LAK predicts that Pb5S2SeTe2 (I4mm) (+2.4% isotropic strain within the (110) plane) has a mean electron mass of 1.38 m_e.